Computed values

Calculations on rhombohedral SrNi<sub>2</sub>As<sub>2</sub>O<sub>8</sub> (space group R-3) with HSE06 yield a computed largest eigenvalue gap in the neighborhood of the Fermi level of 4.624 eV, a computed electronic gap between occupied and empty levels of 4.624 eV and a highest spin magnetic moment among all atomic sites of 1.751 μ_B. Calculations on Li2ZnGeO4 (space group Pmn21) with HSE06 yield a lattice parameter a of 6.244 Å, a b of 5.479 Å, a cell parameter along the c axis of 5.037 Å, a theoretical density of 4.161 g/cm3, an average nearest-neighbor distance ⟨d<sub>NN</sub>⟩ of 1.833 Å and a minimum interatomic distance of 1.758 Å. Calculations on a (10-10) film of ScZr8 (about 7 Å thick ({11-20} on the underlying hexagonal axes), with Ta for the outermost Zr) with mBEEF yield a WF of 4.56 eV. With r²SCAN+rVV10, we obtain for Sr substituting for K (site 2 of 2) in K2PbHgCl6 (space group R3) (1 in 6) (remark: doubtful: it includes the strain energy of another functional's geometry) a substitutional energy of -1.65 eV. Calculations on Ge substituting for Te in 2H-WTe2 (space group P63/mmc) (1 in 16) with rSCAN (remark: doubtful: it includes the strain energy of another functional's geometry) yield a substitutional energy of 1.68 eV. With GGA-PBEsol, we obtain for the (100) surface of orthorhombic Co<sub>3</sub>Ga<sub>2</sub>Ge<sub>2</sub> (space group Immm) (5.8 Å thick film) a N(E) within ~0.2 eV of E<sub>F</sub> of 0.935 states/eV per atom. With HSE06, we obtain for the (100) surface of tetragonal TiCoPtGa (space group I-4m2) (5.8 Å thick film) a N(E) within ~0.2 eV of E<sub>F</sub> of 0.698 states/eV per atom. With HSE06, we obtain for the (11-20) surface of hexagonal LaAuGe (space group P-6m2) (11.0 Å thick film) a computed band-gap energy of 0.00 eV. With r²SCAN, we obtain for tetragonal LiBaBi (space group P4/nmm) a lattice parameter a of 5.049 Å and a cell parameter along the c axis of 7.730 Å. With GGA-PBEsol, we obtain for scheelite-type LuVO<sub>4</sub> a ΔH<sub>f</sub> of -2.97 eV atom⁻¹. Calculations on rhombohedral Ti<sub>3</sub>Mo<sub>3</sub>Al<sub>2</sub> (space group R32) with EAM (force field) yield a C<sub>44</sub> of 76.29 GPa, a Poisson's ratio (Hill) of 0.326, a longitudinal wave velocity of the polycrystalline aggregate of 6.154 km/s, a transverse wave speed c<sub>T</sub> in a polycrystalline solid of 3.129 km/s and a θ<sub>D</sub> from elastic constants of 404.4 K. Calculations on an ultrathin sheet of monoclinic ordered Sb<sub>2</sub>S<sub>1.5</sub>Te<sub>1.5</sub> (space group P2/m) (number of layers: 1) with HSE06+D3(BJ) yield a computed band-gap energy of 0.33 eV. With r²SCAN, we obtain for the (010) surface of monoclinic Si<sub>5</sub>CGe<sub>4</sub> (space group Cm) (5.6 Å thick film) (remark: doubtful) a WF of 5.02 eV. With r²SCAN-L, we obtain for Na2ThF6 (space group P-31m) a computed smallest direct gap of 7.123 eV. Calculations on the (010) surface of orthorhombic Hf<sub>2</sub>O (space group Pnnm) (8.5 Å thick film) with LDA (VWN) (remark: doubtful: it includes the strain energy of another functional's geometry) yield an E<sub>surf</sub> of 2.82 J/m2. With LDA, we obtain for the point defect Si<sub>Cu</sub> in infinite-layer CaCuO<sub>2</sub> (site fraction 1/8) a N(E) within ~0.4 eV of E<sub>F</sub> of 0.237 states/eV per atom. Calculations on Pb substituting for Ga in CrGaF4 (space group C2/c) (1 in 6) with LDA yield a M<sub>tot</sub> per cell of 19 μ_B and a highest spin magnetic moment among all atomic sites of 3.163 μ_B. Calculations on trigonal La<sub>2</sub>AgIn<sub>3</sub> (space group P3m1) with GGA-PBEsol yield a lowest Γ-point phonon frequency excluding acoustic modes (imaginary reported as negative) of 75.98 cm⁻¹. With HSE06, we obtain for cubic BaSrSi (space group F-43m) a computed largest eigenvalue gap in the neighborhood of the Fermi level of 0.536 eV and a computed electronic gap between occupied and empty levels of 0.536 eV. Calculations on In3Te (space group Pnma) with GGA-PBEsol yield a ΔH<sub>f</sub> of -0.11 eV atom⁻¹. With r²SCAN, we obtain for the (10-10) surface of trigonal V<sub>2</sub>W<sub>7</sub> (space group P-3m1) (3.8 Å thick film) an average nearest-neighbor distance ⟨d<sub>NN</sub>⟩ of 2.420 Å, a film thickness measured between the outermost atomic centers of 2.257 Å and a minimum interatomic distance of 2.271 Å. Calculations on the point defect Ni<sub>Cr</sub><sup>×</sup> in tetragonal CrNi<sub>2</sub> (space group I4/mmm) (simulation box of 27 atoms) with HSE06 yield a N(E) within ~0.4 eV of E<sub>F</sub> of 0.715 states/eV per atom. Calculations on an ultrathin sheet of rhombohedral As (number of layers: 1) with evGW0@r²SCAN yield a computed smallest direct gap of 3.745 eV. As measured, bulk As (orthorhombic, Cmce) has a band gap of 0.3 eV (approximate, electrical gap, conductivity vs temperature). Calculations on a neutral Ti vacancy (next to 3 N) in Ti4BN2 (space group Cmcm) (42-atom cell) with MVS yield a N(E) within ~0.4 eV of E<sub>F</sub> of 0.468 states/eV per atom. With r²SCAN, we obtain for the point defect Bi<sub>i</sub><sup>×</sup> in monoclinic Sr<sub>2</sub>AuBiO<sub>6</sub> (space group C2/m) (vs. pure elements, 50 atoms/cell) a formation energy E<sub>f</sub> of 2.01 eV. With r²SCAN, we obtain for the point defect Zn<sub>Ag</sub> in tetragonal Mo<sub>5</sub>Ag<sub>2</sub> (space group I4/mmm) (25% Zn doping) a N(E) within ~0.4 eV of E<sub>F</sub> of 0.761 states/eV per atom. Calculations on the point defect V<sub>Sr</sub><sup>×</sup> in monoclinic SrCuCrS<sub>3</sub> (space group P2<sub>1</sub>/m) (simulation box of 24 atoms) with PBEsol+DMFT yield a largest long-lived d-shell local moment in the paramagnetic state of 3.129 μ_B and a max. instantaneous d moment of 3.349 μ_B. With SCAN, we obtain for Ge4Te3Se (space group Pm-3m) (remark: doubtful: it includes the strain energy of another functional's geometry) a formation energy referenced to the Fm-3m phases of GeTe and GeSe of 22.25 meV/atom. With GGA-PBEsol, we obtain for the point defect Si<sub>Ru</sub><sup>×</sup> in monoclinic Zr<sub>3</sub>MoRu<sub>2</sub>Si<sub>3</sub> (space group Cm) (simulation box of 27 atoms) a N(E) within ~0.4 eV of E<sub>F</sub> of 0.409 states/eV per atom. Calculations on orthorhombic CoTeI (space group Pmmn) with rVV10 yield a compression modulus of 33 GPa. With GGA-PBEsol, we obtain for rhombohedral Sb<sub>4</sub>SiSe<sub>2</sub>S<sub>6</sub> (space group R3m) an atomic volume of 26.0 A^3/atom. Calculations on BaPd2Ga (space group P63/mmc) with PET-OMat-S (machine-learned potential) (remark: without LO-TO splitting) yield a maximum zone-center phonon frequency (no LO-TO splitting) of 185 cm⁻¹.